First-principles data

Q: What does r2SCAN+rVV10 give for a free-standing (010) slab of antipolar orthorhombic (Pbca) ZrO₂ with 8 cation layers (indices defined for lattice constants 10.1, 5.3, 5.1 Å, nothing adsorbed) (remark: not checked against measurements)?
A: The mean cation Bader charge in cation layer 1 (counted from the surface, mean of both faces) is 2.59 e, the mean cation Bader charge in cation layer 2 (counted from the surface, mean of both faces) is 2.67 e, the mean cation Bader charge in cation layer 3 (counted from the surface, mean of both faces) is 2.68 e and the mean cation Bader charge in cation layer 4 (counted from the surface, mean of both faces) is 2.68 e.

Experiment gives AgIn2 (I4/mcm) a = 6.883, c = 5.615 Å (CuAl2 type).
Q: What does RPBE give for phi-AgIn2 in I4/mcm?
A: The lattice constant a is 7.107 Å and the lattice constant c is 5.8153 Å.

Q: What does RPBE ΔSCF on r2SCAN+rVV10 geometries give for a C atom (in C5H5; bonded to H and 2 C, and to Ru of the surface; C-C 1.43 to 1.47 Å, C-surface Ru 2.24 Å; one of 3 alike) of the adsorbed product of the step RuCp2 → Ru(C5H5)* + C5H5* on Ru(0001) with one hcp-bound O atom per four top-layer Ru atoms (2×2 periodicity) (adsorbate coverage of 0.99 per nm²) (remark: its lab check passed, but had no case like this; the product may have lower forms)?
A: The core-level C 1s binding energy (from the Fermi level, calibrated to one measured line) is 284.01 eV.

Task: estimate the r2SCAN with semicore states result for an O atom (bonded to 1 Ga and 2 Zn at 1.84 to 1.91 Å) (the lower in coupling of 2 such) in amorphous InGaZnO4 of low density (5.53 g/cm³) (defect-free, quenched sample 3) (remark: such values missed their lab check; a learned potential made the glass).
Answer: quadrupole coupling C_Q of ¹⁷O 4.77 MHz

Task: estimate the PBE0-D3(BJ) result for the gas-phase reaction GeMe3(NHMe) → GeMe3 + NHMe (remark: not checked against measurements).
Answer: bond dissociation enthalpy at 298 K 326.0 kJ/mol and reaction entropy at 298 K and 1 bar 170 J/(mol K)

Task: estimate the HSE06 ΔSCF on r2SCAN+rVV10 geometries result for a Zr atom (in C6H18N3Zr; bonded to 3 N, and to 3 O of the surface) of reacted ZrCp(NMe2)3 (split into C6H18N3Zr (on Al and O) and C5H5 (on Al)) on clean (0001) face of Al₂O₃ in the alpha phase (adsorbate coverage of 0.73 per nm²) (remark: its lab check passed, but had no case like this; its calibration, in a metal, may not carry over; other products may be lower; less sure, as electrons probably drifted into a level that the hole pulls down; less sure for a transition metal in a compound).
Answer: core-level Zr 3d5/2 binding energy (from the vacuum level of the adsorbate-free surface, calibrated to one measured line) 186.84 eV

Task: estimate the optB88-vdW//rev-vdW-DF2 result for beta-PtO₂ in Pnnm (remark: not checked against measurements).
Answer: harmonic free energy of formation at 200 °C (from solid Pt and O2 gas at 1 bar) -0.342 eV/atom, harmonic free energy of formation at 300 °C (from solid Pt and O2 gas at 1 bar) -0.275 eV/atom and harmonic free energy of formation at 400 °C (from solid Pt and O2 gas at 1 bar) -0.209 eV/atom

Q: What does transition-state theory on ωB97M-V//r2SCAN+rVV10 give for the reaction O-H* + Hf(NMe2)4 → O-Hf(NMe2)3* + HNMe2 (Hf(NMe2)4 = tetrakis(dimethylamido)hafnium) at a full inhibitor layer of pivalic acid (bound by tBuCOOH + OH* → C5H9O2* + H2O; 2.8 per nm²), less one molecule per cell, on a-SiO₂ (4.1 OH/nm²) (surface cell area 1.45 nm², p = 10 Pa) (remark: not checked against measurements; from a constrained structure, not a true saddle; one patch of a glass that a learned potential made; the slab has a lower form; the true top may be higher; with estimated vibrations)?
A: The Arrhenius activation energy of the reaction from the adsorbed state (250 °C) is 0.29 eV, the log10 of the rate constant of the reaction from the adsorbed state in s⁻¹ (250 °C) is 7.1, the log10 of the reverse rate constant in s⁻¹ (250 °C) is -1.9 and the log10 of the reaction probability per collision (250 °C) is -2.7.

Task: estimate the RPA+rSE@PBEsol//r2SCAN+rVV10 result for AlMe3 adsorbed on bare β-Ga2O3(010) (not dissociated, surface concentration 0.73E14 cm-2) (remark: not checked against measurements; partly dissociated, with a bond stretched by over 18%; counts from the monomer, though the vapour can be largely dimers; the surface is metastable, as it has a lower form; at best metastable, as a reacted form is lower in r2SCAN+rVV10).
Answer: adsorption energy (negative if bound) -2.49 eV

Task: estimate the B2GP-PLYP-D3(BJ)//ωB97X-D3(BJ) result for the gas-phase dissociative ionization e⁻ + Nb(OEt)2 → Nb(OEt) + OEt⁺ (rearranged) + 2 e⁻ (remark: not checked against measurements).
Answer: thermochemical threshold energy at 0 K 11.63 eV

Task: estimate the r2SCAN with spin–orbit coupling + Boltzmann transport with a constant mean free path result for Lu2ReC2 in Pnma (r2SCAN structure, axes b < a < c) (remark: the same calculation in r2SCAN missed its lab check).
Answer: ordinary weak-field Hall coefficient at 295 K (negative if electron-like) (field along a) -2.54 ×10⁻¹⁰ m³/C, ordinary weak-field Hall coefficient at 295 K (negative if electron-like) (field along b) 14.9 ×10⁻¹⁰ m³/C, ordinary weak-field Hall coefficient at 295 K (negative if electron-like) (field along c) -0.847 ×10⁻¹⁰ m³/C and ordinary weak-field Hall coefficient at 295 K (negative if electron-like) (averaged over directions) 3.82 ×10⁻¹⁰ m³/C

Task: estimate the r2SCAN result for Coᵢ diffusion in monoclinic HfZrO₄ in Pc (an ordered alloy, path: the lowest for long-range travel along one line, charge 0) (remark: not checked against measurements).
Answer: migration barrier 1.67 eV

Task: estimate the ωB97M-V//ωB97X-D3(BJ) result for the gas-phase dissociative electron attachment e⁻ + SiCpF → SiF + Cp⁻ (remark: not checked against measurements).
Answer: thermochemical threshold energy at 0 K 1.57 eV

Q: What does ωB97M-V/SMD//B3LYP-D4 give for the aqueous cleavage of the Si-O bond of Si(OH)3-OSiH3 (a cluster model of SiO2) by water (helped by NH3) (3 further explicit waters, etchant at 1 mol/L, associative path) (remark: this method missed its lab check)?
A: The gas-phase electronic part of the Gibbs energy barrier at 25 °C is -36.5 kJ/mol, the continuum solvation part of the Gibbs energy barrier at 25 °C is 21.2 kJ/mol, the zero-point part of the Gibbs energy barrier at 25 °C is 17.7 kJ/mol, the thermal enthalpy part of the Gibbs energy barrier at 25 °C is -5.3 kJ/mol and the entropic (-TΔS) part of the Gibbs energy barrier at 25 °C is 65.5 kJ/mol.

Task: estimate the transition-state theory on optB88-vdW//r2SCAN+rVV10 result for the reaction Ru(tmm)(CO)3 → C7H5O3Ru* + H* (by C-H scission; Ru(tmm)(CO)3 = tricarbonyl(trimethylenemethane)ruthenium) at a full inhibitor layer of ethanol (bound by EtOH → C2H5O* + ½ H2; 4.2 per nm²) on Pt(111) (clean surface) (surface cell area 1.67 nm², p = 10 Pa) (remark: not checked against measurements; the reference layer relaxed to a lower form; with estimated vibrations).
Answer: log10 of the rate constant of the reaction from the adsorbed state in s⁻¹ (250 °C) -6.5

Task: estimate the rev-vdW-DF2 result for Al(Me-amd)Cl2 adsorbed on Al-terminated RuAl(100) (Me-amd: N,N'-dimethylacetamidinate) (remark: this method missed its lab check).
Answer: adsorption energy (negative if bound) -2.37 eV and formation energy (against Al(s), CH4(g), NH3(g), HCl(g) and H2(g)) -1.42 eV